First-principles data

reaction Ru(EtCp)(dmpd)* → Ru(EtCp)* + dmpd* on Ru(0001) precovered with 0.6 (EtCp) per nm², 1.59 nm² cell, dmpd: 2,4-dimethylpentadienyl by harmonic transition-state theory on r²SCAN+rVV10//rev-vdW-DF2 (remark: the same calculation in rev-vdW-DF2 missed its lab check on clean surfaces' barriers; only an estimate, as no saddle converged; may be too fast, as any rise to the separated fragments isn't counted) → base-10 logarithm of the forward reaction rate constant in s⁻¹ at 200 °C 6.8, base-10 logarithm of the forward reaction rate constant in s⁻¹ at 300 °C 8.3, base-10 logarithm of the forward reaction rate constant in s⁻¹ at 400 °C 9.3
reaction Ti(CH3)2Cp2* → Ti(CH2)(CH3)Cp2* + H* on Si-terminated C49-TiSi2(021) (axes a < c < b) by harmonic transition-state theory on RPBE//rev-vdW-DF2 → base-10 logarithm of the forward reaction rate constant in s⁻¹ at 200 °C -1.3, base-10 logarithm of the forward reaction rate constant in s⁻¹ at 300 °C 1.1, base-10 logarithm of the forward reaction rate constant in s⁻¹ at 400 °C 2.9, log10 of the reverse reaction rate per site in s⁻¹ at unit coverages and 300 °C -1.1, log10 of the probability of reaction per surface impingement from the gas at 300 °C -17.6
Langmuir–Hinshelwood step MoO$_{2}$Cl$_{2}$* + B* → MoO$_{2}$Cl* + BCl* on the (110) surface of Mo precovered with 23.2 B per nm², slab cell with a surface area of 1.12 nm² by harmonic transition-state theory on rev-vdW-DF2 (remark: this method missed its lab check on clean surfaces' barriers; the barrier may be far too high, as the path may not begin at the reactant's lowest pose; may be too fast, as any rise to the separated fragments isn't counted) → lg(k$_{f}$/s⁻¹) at 200 °C, site-normalised, unit coverages -10.7, lg(k$_{f}$/s⁻¹) at 300 °C, site-normalised, unit coverages -6.4, lg(k$_{f}$/s⁻¹) at 400 °C, site-normalised, unit coverages -3.3
MoCl$_{5}$* + SiH$_{3}$* -> MoCl$_{4}$* + SiH$_{3}$Cl* on Si-terminated tetragonal MoSi$_{2}$ (112) by harmonic transition-state theory on optB88-vdW//rev-vdW-DF2 (remark: the same calculation in rev-vdW-DF2 missed its lab check on barriers; only an estimate, as no saddle converged; further bonds break past the saddle) → lg(k$_{f}$/s⁻¹) at 200 °C, site-normalised, unit coverages -4.6, lg(k$_{f}$/s⁻¹) at 300 °C, site-normalised, unit coverages -1.6, lg(k$_{f}$/s⁻¹) at 400 °C, site-normalised, unit coverages 0.5, log10 of the reverse reaction rate per site in s⁻¹ at unit coverages and 300 °C 2.3
cyclo[CCH$_{2}$CH$_{2}$CHCHCH$_{2}$CH$_{2}$CH]* + O* → cyclo[CCH$_{2}$CH$_{2}$CHCCH$_{2}$CH$_{2}$CH]* + OH* on Ir(111) by harmonic transition-state theory on rev-vdW-DF2 (remark: this method missed its lab check on barriers) → lg(k$_{f}$/s⁻¹) at 200 °C, site-normalised, unit coverages 1.7, lg(k$_{f}$/s⁻¹) at 300 °C, site-normalised, unit coverages 3.7, lg(k$_{f}$/s⁻¹) at 400 °C, site-normalised, unit coverages 5.2, log10 of the reverse reaction rate per site in s⁻¹ at unit coverages and 300 °C 1.3
splitting of Al(CH$_{3}$)I* into AlI* and CH$_{3}$* on the Al$_{3}$Ta(110) surface with aluminum as the outermost layer by harmonic transition-state theory on r²SCAN+rVV10//rev-vdW-DF2 (remark: the same calculation in rev-vdW-DF2 missed its lab check on barriers; the saddle has no imaginary mode on a rigid slab; the surface itself rearranges) → base-10 logarithm of the forward reaction rate constant in s⁻¹ at 200 °C 2.6, base-10 logarithm of the forward reaction rate constant in s⁻¹ at 300 °C 4.2, base-10 logarithm of the forward reaction rate constant in s⁻¹ at 400 °C 5.4
elementary step SiHF* + * → SiF* + H* on Rh(211) by harmonic transition-state theory on optB88-vdW//rev-vdW-DF2 (remark: the same calculation in rev-vdW-DF2 missed its lab check on barriers) → base-10 logarithm of the forward reaction rate constant in s⁻¹ at 200 °C 11.0, base-10 logarithm of the forward reaction rate constant in s⁻¹ at 300 °C 11.3, base-10 logarithm of the forward reaction rate constant in s⁻¹ at 400 °C 11.5, log10 of the reverse reaction rate per site in s⁻¹ at unit coverages and 300 °C 0.7
the reaction Ta((CH3)3CN)(CH3NCH2)(N(CH3)2)2* → Ta((CH3)3CN)(N(CH3)2)2* + CH3NCH2* on Si-terminated TaSi2(10-12) by harmonic transition-state theory on r²SCAN+rVV10//rev-vdW-DF2 (remark: the same calculation in rev-vdW-DF2 missed its lab check on barriers) → base-10 logarithm of the forward reaction rate constant in s⁻¹ at 200 °C 3.1, base-10 logarithm of the forward reaction rate constant in s⁻¹ at 300 °C 4.8, base-10 logarithm of the forward reaction rate constant in s⁻¹ at 400 °C 5.9, log10 of the reverse reaction rate per site in s⁻¹ at unit coverages and 300 °C -5.8
reaction NbH3Cp2* → NbH2Cp2* + H* on Si-terminated NbSi2(10-12) by harmonic transition-state theory on RPBE//rev-vdW-DF2 (remark: the surface itself rearranges) → base-10 logarithm of the forward reaction rate constant in s⁻¹ at 200 °C 4.9, base-10 logarithm of the forward reaction rate constant in s⁻¹ at 300 °C 6.2, base-10 logarithm of the forward reaction rate constant in s⁻¹ at 400 °C 7.2, log10 of the reverse reaction rate per site in s⁻¹ at unit coverages and 300 °C -1.6, log10 of the probability of reaction per surface impingement from the gas at 300 °C -10.4
the reaction Ta(CH3O)2(NH3)* → Ta(CH3OH)(CH3O)(NH2)* on N-terminated ε-TaN(10-11) by harmonic transition-state theory on RPBE//rev-vdW-DF2 → base-10 logarithm of the forward reaction rate constant in s⁻¹ at 200 °C 0.6, base-10 logarithm of the forward reaction rate constant in s⁻¹ at 300 °C 2.7, base-10 logarithm of the forward reaction rate constant in s⁻¹ at 400 °C 4.2, log10(k$_{rev}$/s⁻¹) at 300 °C 6.2
reaction Sc(CH3C(O)CHC(CH2)O)(acac)* → Sc(acac)* + CH3C(O)CHC(CH2)O* on Al/Sc-terminated Al3Sc(111), acac: acetylacetonate by harmonic transition-state theory on RPBE//rev-vdW-DF2 → base-10 logarithm of the forward reaction rate constant in s⁻¹ at 200 °C -4.5, base-10 logarithm of the forward reaction rate constant in s⁻¹ at 300 °C -1.5, base-10 logarithm of the forward reaction rate constant in s⁻¹ at 400 °C 0.7, log10 of the reverse reaction rate per site in s⁻¹ at unit coverages and 300 °C 0.3
decomposition of adsorbed Al(N(CH$_{3}$)$_{2}$)Cl to surface-bound Al(N(CH$_{3}$)$_{2}$) and an adsorbed chlorine atom on the Al/Ni-terminated (110) surface of NiAl by harmonic transition-state theory on r²SCAN+rVV10//rev-vdW-DF2 (remark: the same calculation in rev-vdW-DF2 missed its lab check on barriers) → base-10 logarithm of the forward reaction rate constant in s⁻¹ at 200 °C 3.1, base-10 logarithm of the forward reaction rate constant in s⁻¹ at 300 °C 5.0, base-10 logarithm of the forward reaction rate constant in s⁻¹ at 400 °C 6.4, log10 of the reverse reaction rate per site in s⁻¹ at unit coverages and 300 °C 11.7
formation of MoI* and NH$_{2}$* from Mo(NH$_{2}$)I* on the Mo/N-terminated (001) facet of β-phase Mo$_{2}$N by harmonic transition-state theory on RPBE//rev-vdW-DF2 (remark: the program warned about an electronic state) → base-10 logarithm of the forward reaction rate constant in s⁻¹ at 200 °C 0.6, base-10 logarithm of the forward reaction rate constant in s⁻¹ at 300 °C 2.8, base-10 logarithm of the forward reaction rate constant in s⁻¹ at 400 °C 4.3
SiClN(CH$_{3}$)$_{2}$(ads) → SiN(CH$_{3}$)$_{2}$(ads) + Cl(ads) on Si-terminated tetragonal WSi$_{2}$(112) by harmonic transition-state theory on optB88-vdW//rev-vdW-DF2 (remark: the same calculation in rev-vdW-DF2 missed its lab check on barriers) → base-10 logarithm of the forward reaction rate constant in s⁻¹ at 200 °C 8.1, base-10 logarithm of the forward reaction rate constant in s⁻¹ at 300 °C 8.9, base-10 logarithm of the forward reaction rate constant in s⁻¹ at 400 °C 9.5, log10 of the reverse reaction rate per site in s⁻¹ at unit coverages and 300 °C 6.8
the reaction C2* → 2 C* on Co/Si-terminated CoSi2(110) by harmonic transition-state theory on rev-vdW-DF2 (remark: this method missed its lab check on barriers; the surface itself rearranges) → base-10 logarithm of the forward reaction rate constant in s⁻¹ at 200 °C -3.5, base-10 logarithm of the forward reaction rate constant in s⁻¹ at 300 °C -0.6, base-10 logarithm of the forward reaction rate constant in s⁻¹ at 400 °C 1.4, log10 of the reverse reaction rate per site in s⁻¹ at unit coverages and 300 °C 5.2
reaction Al(C2H5)2(EtCp)* → Al(C2H5)(EtCp)* + C2H5* on Al-terminated RuAl(100) by harmonic transition-state theory on r²SCAN+rVV10//rev-vdW-DF2 (remark: the same calculation in rev-vdW-DF2 missed its lab check on barriers) → base-10 logarithm of the forward reaction rate constant in s⁻¹ at 200 °C 4.1, base-10 logarithm of the forward reaction rate constant in s⁻¹ at 300 °C 5.8, base-10 logarithm of the forward reaction rate constant in s⁻¹ at 400 °C 7.0, log10 of the reverse reaction rate per site in s⁻¹ at unit coverages and 300 °C 5.8, log10 of the probability of reaction per surface impingement from the gas at 300 °C -0.1